Simulation summary

According to r2SCAN, a neutral Ru vacancy in RuNiAl3 (I4mm) (25-atom cell) has a density of states N(E) averaged over approximately E_F ± 0.4 eV of 0.346 states/eV per atom.
At the rev-vdW-DF2 level, MoReS4 (Pmma) shows a density of states N(E) averaged over approximately E_F ± 0.4 eV of 0.422 states/eV per atom.
According to PBEsol, a neutral Ir interstitial in anatase IrO2 (I41/amd) (30-atom cell) has a density of states N(E) averaged over approximately E_F ± 0.4 eV of 0.440 states/eV per atom.
According to PBE, substitutional vanadium on the Nb site (site 5 of 7) in TaNb7N8 (Pmm2, #25) (14.3% V) has a density of states N(E) averaged over approximately E_F ± 0.4 eV of 0.233 states/eV per atom.